Simulation summary

crystal & symmetry & system & method & result \\
\hline
Sc4SnO8 & C2/m & - & HSE06 hybrid DFT & computed bandgap energy 5.18 eV \\
BaSi$_6$N$_8$O & Imm2 & pressure: 9 GPa & DFT (PBEsol) & frequency of the lowest Γ-point optical mode (negative values denote imaginary frequencies) 63.53 cm^-1; mean electronic dielectric constant ε$_∞$ 4.306; directionally averaged long-wavelength refractive index 2.075 \\